First-principles data

formula	symmetry	case	theory	remark	result
tantalum diboride	P6/mmm	Cd on the B site (CdB)	PBEsol on r²SCAN geometries	not checked against measurements	solution energy (against bulk Cd and bulk B) 6.68 eV
Ga-Zn-O in the amorphous phase (Ga:Zn at. ratio 1:1)	-	O atom (bonded to 1 Ga and 2 Zn; 3.71 Å from the defect) at an O vacancy (charge +2; the missing O was bonded to 1 Ga and 2 Zn; nearest metals Zn at 2.5 Å, Zn at 2.5 Å, Ga at 2.8 Å, Ga at 3.1 Å and Ga at 3.4 Å)	DFT-r2SCAN	not checked against measurements; a learned potential made the glass; includes a lasting rearrangement of the glass; without the cell's charged background, about 0.2 eV higher per unit of positive charge; with the core hole its sign may differ	initial-state O 1s binding-energy shift (relative to its element's mean in the defect-free film) 0.05 eV; initial-state O 1s binding-energy shift (relative to the same atom without the defect) 0.07 eV
($\bar{1}$11)-oriented monoclinic HfO$_2$ after surface hydroxylation (2.3 × 10¹⁴ terminal and 2.3 × 10¹⁴ bridging OH groups/cm²)	-	surface O atom (bonded to W of the adsorbate; accepting an H bond from O; 0.7 Å above the adsorbate-free surface's top heavy atom) beside the adsorbed product of the step O-H* + WCl5 → O-WCl4* + HCl, coverage 0.76 per nm²	r²SCAN ΔSCF on r²SCAN+rVV10 geometries	its lab check passed, but had no case like this; the product may have lower forms	core-level O 1s binding energy (from the vacuum level of the adsorbate-free surface, calibrated to one measured line) 536.23 eV; core-level O 1s binding-energy shift (relative to the substrate's own line) 1.03 eV; initial-state part of the O 1s shift (relative to the substrate's own line) 1.26 eV; final-state (screening) part of the O 1s shift (relative to the substrate's own line) -0.23 eV
In-Zn-O in the amorphous phase (In:Zn at. ratio 1:2)	-	O atom (bonded to 1 In and 3 Zn; 2.98 Å from the defect) at an O vacancy holding two H (charge 0; as two H on metals; the missing O was bonded to 2 In and 2 Zn; nearest metals In at 2.1 Å, Zn at 2.2 Å, Zn at 2.4 Å, In at 2.8 Å and Zn at 3.0 Å)	DFT-r2SCAN	not checked against measurements; a learned potential made the glass; includes a lasting rearrangement of the glass; with the core hole its sign may differ	initial-state O 1s binding-energy shift (relative to its element's mean in the defect-free film) 0.04 eV; initial-state O 1s binding-energy shift (relative to the same atom without the defect) 0.04 eV
Pt_W substitutional defect in amorphous W$_4$N	-	mean over sites	DFT-r2SCAN	a learned potential made the glass	Bader charge of Pt -1.22 e; Bader volume of Pt 19.3 Å³; magnetic moment of Pt 0 μB; distance from Pt to its nearest atom 2.50 Å
tetragonal SrTiO3	I4/mcm	Mg on Ti's site next to a vacancy of O, charge +1, spin 1/2, on the O site with 4 Sr and 2 Ti at a mean 2.49 Å, about C1 symmetry, nucleus: O with 2 Ti at 1.93 to 2.02 Å and 3 Sr at 2.65 to 2.85 Å, 2.85 Å from the atom with the most spin	r²SCAN on HSE06 geometries	this charge is never the stable one; some of the distortion may be the host's own	quadrupole coupling eQVzz/h of ¹⁷O -1.31 MHz; net spin on the atom (in its Voronoi cell) 0.045 electrons
aqueous cleavage of the Si-As bond of SiF3-AsH2 (a cluster model of arsenic-doped silicon) by water	-	3 further explicit waters, in pure water, associative path	PBE0-D3(BJ)/SMD//B3LYP-D4	this method missed its lab check; in ωB97M-V/SMD it lies below a neighboring minimum, so is no barrier from that side	Gibbs energy of the first transition state relative to the separated reactants (Si-O forms, 25 °C) 30.7 kJ/mol; Gibbs energy of the second transition state relative to the separated reactants (H transfer, 25 °C) 14.8 kJ/mol
B diffusion along the fcc Ir Σ3[1$\bar{1}$0](111) STGB	-	-	RPBE	the same calculation in r2SCAN missed its lab check	activation energy including any defect formation (along [1-10]) 1.67 eV; activation energy including any defect formation (along [11-2]) 1.67 eV; activation energy in the easiest direction minus the bulk's -0.59 eV; activation energy in the easiest direction minus the bulk's, plus the segregation energy -0.57 eV
dissociation CH$_3$CH$_2$OH* → CH$_3$CHOH* + H* on the Mo(110) surface precovered with 1.1 toluene molecules per nm²	-	1.75 nm² cell	r²SCAN+rVV10//rev-vdW-DF2	the same calculation in rev-vdW-DF2 missed its lab check on clean surfaces' barriers; any barrier to entering the layer is left out	energy of the transition state relative to the gas-phase reactant -0.25 eV
a-In–Ga–Zn–O with cation ratio In:Ga:Zn = 3:1:2	-	H atom (neighbours Zn at 1.65 Å (which has 3 O), Zn at 1.87 Å (3 O); nearest O at 2.39 and 2.74 Å) at an O vacancy with one H 2.8 Å away (charge -1; as H on metal; the missing O was bonded to 2 In, 1 Ga and 1 Zn; the metals nearest to the vacant site are In at 1.5 Å, In at 2.1 Å, Zn at 2.2 Å, Ga at 2.2 Å and Ga at 3.4 Å)	DFT-r2SCAN	such values missed their lab check, which had only other elements; a learned potential made the glass; metals trap two of the electrons, and in HSE06 such forms are almost never as stable as charge +1	quadrupole coupling C_Q of ²H 0.048 MHz; field-gradient asymmetry η 0.47
amorphous InGaZnO$_4$	-	Zn atom (bonded to 3 O and 1 H; to 4 O without the defect; 1.80 Å from the defect) at an O vacancy holding one H (charge -1; as H on metal; the missing O was bonded to 1 Ga and 3 Zn; nearest metals Zn at 1.6 Å, Zn at 1.8 Å, Ga at 1.9 Å, Zn at 2.0 Å and In at 3.4 Å)	LAK on r²SCAN geometries	such values missed their lab check; a learned potential made the glass; metals trap two of the electrons, and in HSE06 such forms are almost never as stable as charge +1; the sign means little, as η is near 1	quadrupole coupling C_Q of ⁶⁷Zn 20.9 MHz
a-In–Ga–Zn–O with cation ratio In:Ga:Zn = 3:2:1	-	Ga atom (bonded to 5 O at 1.85 to 2.08 Å), defect-free, quenched sample 4	LAK on r²SCAN geometries	such values missed their lab check; a learned potential made the glass	quadrupole coupling C_Q of ⁷¹Ga -27.4 MHz
interstitial Ni in amorphous Al$_3$O$_3$N	-	charge +1, mean over cells	DFT-r2SCAN	not checked against measurements; a learned potential made the glass; a lower path may be missing; the glass settles at the lowest site, which raises the barrier	barrier to migrate 10 Å from its lowest site 1.99 eV
In-Zn-O in the amorphous phase (In:Zn at. ratio 2:1)	-	H atom (of a hydroxyl; nearest O at 0.965 and 2.47 Å; its O has Zn at 2.01 Å (which has 5 O), Zn at 2.15 Å (5 O), In at 2.19 Å (6 O)) at interstitial H (charge -1; as a hydroxyl; nearest metals Zn at 2.4 Å, In at 2.5 Å, Zn at 2.8 Å, Zn at 2.8 Å and Zn at 2.9 Å)	DFT-r2SCAN	such values missed their lab check, which had only other elements; a learned potential made the glass; it may ionize in a larger cell; metals trap two of the electrons, and in HSE06 such forms are almost never as stable as charge +1; includes a lasting rearrangement of the glass	quadrupole coupling C_Q of ²H 0.306 MHz; field-gradient asymmetry η 0.04
an Al vacancy near the interface of Si3N4 on the polar faces of Al0.25Ga0.75N	-	1.4 Å into the Al0.25Ga0.75N from interface 2, the N face, (000-1), of Al0.25Ga0.75N against Si3N4, at a site bonded to 4 N	DFT-HSE06	one site in one model; a metastable level; includes a wider rearrangement of the stack; a broken-symmetry spin state; this method missed its lab check	transition level above valence band of amorphous Si3N4 (0/-1) 1.40 eV; transition level below conduction band of amorphous Si3N4 (0/-1) 3.05 eV
a-In–Ga–Zn–O with cation ratio In:Ga:Zn = 1:2:1	-	Ga atom (bonded to 4 O; 2.72 Å from the defect) at interstitial H (charge -1; as H on metal; nearest metals Ga at 1.6 Å, Ga at 2.7 Å, Ga at 2.9 Å, Zn at 3.2 Å and Zn at 3.4 Å)	LAK on r²SCAN geometries	such values missed their lab check; a learned potential made the glass; usually not the lowest form at this charge	quadrupole coupling C_Q of ⁷¹Ga -16.1 MHz
monoclinic ZrO2	P21/c	Al on Zr's site next to C on O's site, charge +2, spin 1/2, on the O site with 3 Zr at a mean 2.09 Å, about C1 symmetry, nucleus: Al with 4 O at 1.81 to 1.94 Å and 1 C at 1.94 Å, part of the defect, 1.94 Å from the atom with the most spin	DFT-HSE06	the isotropic part lacks core polarization	isotropic ²⁷Al hyperfine coupling a 101 MHz; axial ²⁷Al hyperfine coupling b (A∥ = a + 2b) 8.08 MHz
substitutional N on the O site plus added F near the a-SiO$_2$/a-InGaZnO$_4$ heterointerface (interface model 2)	-	3.5 Å into the amorphous InGaZnO4 from interface 1	HISS	one site in one model; includes a wider rearrangement of the stack; an unsure charge correction; not checked against measurements	binding energy (positive if bound) relative to a free F atom (charge +5 before and after) 1.17 eV; binding energy (positive if bound) relative to a free F atom (charge +4 before and after) 4.22 eV; binding energy (positive if bound) relative to a free F atom (charge +3 before and after) 4.20 eV; binding energy (positive if bound) relative to a free F atom (Fermi level at mid-gap of amorphous InGaZnO4) 2.78 eV
free-standing (101) slab of tetragonal (P42/nmc) Hf$_{0.5}$Zr$_{0.5}$O$_2$ with 5 cation layers	-	indexed on a 3.6 × 3.6 × 5.2 Å cell, Hf and Zr in alternate planes, with 3 NH3 taken up on each face per 45 Å² cell	r²SCAN on r²SCAN+rVV10 geometries	not checked against measurements; the bare film is only metastable; it may have no barrier to the lower form; only metastable	energy change from the bare film (per NH3 taken up, negative if favorable) -0.882 eV
reaction Al(CH3)3* → Al(CH3)2* + CH3* on Al-terminated RuAl(100) precovered with 1.9 dmbd per nm²	-	1.61 nm² cell, dmbd: 2,3-dimethylbutadiene	RPBE//rev-vdW-DF2	this method puts whole depositions too far uphill; the program warned about an electronic state	reaction energy (each species adsorbed separately) 0.03 eV
α-cristobalite SiO2(101) with 4.9 single silanols per nm²	-	N atom (in C6H20N4Ta; bonded to 2 H and Ta; accepting an H bond from O) of the adsorbed product of the step O-Ta(NMe2)4* + NH3 → O-Ta(NH2)(NMe2)3* + HNMe2 (earlier: Ta(NMe2)5 binds at O-H and loses NMe2 as HNMe2), coverage 0.61 per nm²	r²SCAN+rVV10	the product may have lower forms	bond length N-H 1.01 Å; bond length N-Ta 2.03 Å; hydrogen-bond length from H to its acceptor (accepted from O) 1.77 Å; height above the adsorbate-free surface's top heavy atom 1.3 Å
the reaction CH3CHC* → CH2CHC* + H* on Al-terminated Ni2Al3(10-11)	-	-	harmonic transition-state theory on RPBE//rev-vdW-DF2	-	log10 of the forward rate constant in s⁻¹ (200 °C) 1.7; log10 of the forward rate constant in s⁻¹ (300 °C) 3.7; log10 of the forward rate constant in s⁻¹ (400 °C) 5.0; log10 of the backward rate constant in s⁻¹ (300 °C, per site at unit coverages) 3.4
amorphous In-Zn oxide (In:Zn = 1:3)	-	O atom (bonded to 2 In and 2 Zn; 3.14 Å from the defect) at an O vacancy (charge +2; the missing O was bonded to 1 In and 3 Zn; nearest metals Zn at 2.3 Å, In at 2.3 Å, Zn at 2.6 Å, Zn at 2.7 Å and Zn at 2.7 Å)	DFT-r2SCAN	such values missed their lab check; a learned potential made the glass; the sign means little, as η is near 1	quadrupole coupling C_Q of ¹⁷O -0.99 MHz; field-gradient asymmetry η 0.90
2H-WS2 (P63/mmc) with Os on 4.17% of the W sites (7.7×10²⁰ cm⁻³)	-	bulk layered crystal, periodic array of neutral dopants, at the undoped r2SCAN+rVV10 lattice, site symmetry mm2, no spin-orbit coupling	HSE06 on r²SCAN+rVV10 geometries	not checked against measurements	shift on doping of the lowest level into which the conduction band edge splits -0.237 eV; spectral weight of the lowest level into which the conduction band edge splits 14 %; shift on doping of the second-lowest level into which the conduction band edge splits -0.158 eV; spectral weight of the second-lowest level into which the conduction band edge splits 12 %; shift on doping of the third-lowest level into which the conduction band edge splits -0.026 eV; spectral weight of the third-lowest level into which the conduction band edge splits 39 %
O vacancy near the interface of orthorhombic Hf$_{0.5}$Zr$_{0.5}$O$_2$(100) on amorphous Al$_2$O$_3$	-	2.3 Å into the amorphous Al2O3 from interface 1, total charge +1, reaction: H in the O vacancy → the vacancy + H on a nearby anion	DFT-HSE06	one path at one site in one model; the products have a lower arrangement; not checked against measurements	reverse barrier 0.97 eV; reaction energy (final less initial state) 2.40 eV
TiN(111) capped by a complete NH layer occupying the next N layer's sites	-	reaction N-TiCl3* + NH3 + NH3 → N-TiCl2(NH2)* + NH3·HCl (co-reactant's ligand exchange; following N-H* + TiCl4 → N-TiCl3* + HCl; the grafted Ti is bonded to one N and two NH of the surface), 0.93 nm² cell	r²SCAN+rVV10	this method missed its lab check on barriers; a higher saddle may lie on the way; the saddle covers only a later part of the step; the saddle covers only part of the step; the saddle may be that of another motion	activation barrier (from the adsorbed state) 0.76 eV; transition-state energy (relative to the separated reactants) -0.56 eV; reverse barrier (from an intermediate) 0.70 eV
gallium antimonide	F$\bar{4}$3m	Sb-site S at the 90° Ga-core Shockley partial, Burgers vector 1/6⟨112⟩, line along ⟨110⟩, glide plane (111), core structure: glide set, with the double-period reconstruction, one defect per 17.3 Å of line	DFT-r2SCAN	-	distance from S to its nearest atom (at the core, charge +1) 2.45 Å; Löwdin charge of S (at the core, charge +1) -0.10 e; distance of its best site from the core's centre (charge +1) 4.7 Å; excess Voronoi volume of its best site in the clean core (charge +1) -3.3 %
self-trapped holes (a peroxide at charge +2) in amorphous Ga-Zn oxide (Ga:Zn = 1:5)	-	on atoms within a few Å of an O site at the top of the valence band, originally bonded to Ga at 1.89 Å, Zn at 2.02 Å, Zn at 2.08 Å, Zn at 2.16 Å, Fermi level at the conduction band minimum, against the perfect film	HSE06 (relaxed in HSE06)	a learned potential made the glass; not checked against measurements, and a related check on crystals missed; one site in one model; includes a lasting rearrangement of the glass; a lower form of another sort isn't counted	formation energy (charge +1) 2.44 eV
Si(001)-(2×1) with no spectator adsorbates around the reaction site	-	reaction SnH3* → SnH2* + H* (decomposition of an adsorbed fragment; the group's H moves to a surface Si atom that is three or more bonds from its site, and its Sn atom bonds to a surface Si atom that is two bonds from its site) at the two atoms of one dimer (Si-SnH3 and Si-H), 2.36 nm² cell	transition-state theory on HSE06-D3(BJ)//r²SCAN+rVV10	r2SCAN+rVV10 missed its lab check on barriers; a state with two lone dangling bonds may have a lower, spin-polarized form	log10 of the rate constant of crossing the barrier in s⁻¹ (400 °C) 10.7; log10 of the rate constant of crossing the barrier in s⁻¹ (600 °C) 11.0; log10 of the rate constant of crossing the barrier in s⁻¹ (800 °C) 11.2; log10 of the rate constant of crossing the barrier in s⁻¹ (1000 °C) 11.3
substitutional P at a Si dangling-bond site with two C and one N back bonds near the nitrided SiO$_2$/4H-SiC(11$\bar{2}$0) interface	-	0.7 Å into the 4H-SiC from interface 2	DFT-HSE06	one site in one model; not checked against measurements	passivation reaction energy (negative if exothermic) exchanging atoms with black P and Si (Fermi level at mid-gap of 4H-SiC) 0.04 eV
aqueous reaction of water with the SiO$_2$ model cluster Si(OH)$_2$F-OSiH$_3$ that breaks the Si–O bond	-	1 further explicit water, in pure water, associative path	DLPNO-CCSD(T)/CBS//B3LYP-D4 plus ωB97M-V/SMD solvation	this method missed its lab check	Gibbs energy of the reactant complex relative to the separated reactants (25 °C) 10.0 kJ/mol; Gibbs energy of the first transition state relative to the separated reactants (Si-O forms, 25 °C) 44.9 kJ/mol; Gibbs energy of the first intermediate relative to the separated reactants (adduct, 25 °C) 43.9 kJ/mol; Gibbs energy of the second transition state relative to the separated reactants (2 H transfers, 25 °C) 91.4 kJ/mol; Gibbs energy of the product complex relative to the separated reactants (25 °C) 28.6 kJ/mol
β-Si$_3$N$_4$(0001) terminated with 6.0 NH$_2$ and 6.0 NH groups per nm²	-	reaction N-H* + SnMe(NMe2)3 → N-SnMe(NMe2)2* + HNMe2 (first ligand exchange), 1.50 nm² cell	rev-vdW-DF2//r²SCAN+rVV10	not checked against measurements	adsorption energy before reaction (negative if bound) -0.67 eV; reaction energy (from the separated reactants to the separated products) -0.49 eV; reaction energy (from the separated reactants to the separated products, at the best site found) -0.65 eV; reaction energy (from the separated reactants to the adsorbed products, before desorption) -0.93 eV; desorption energy of the gaseous product 0.44 eV